Calculated properties

We ran r2SCAN+rVV10 on Li2LuYTe4 (space group P2/m) and found that its ρ is 5.87 g cm⁻³, its energy above the lowest-energy combination of other phases is 43 meV per atom and its cohesive energy (E_coh) is 4.23 eV/atom.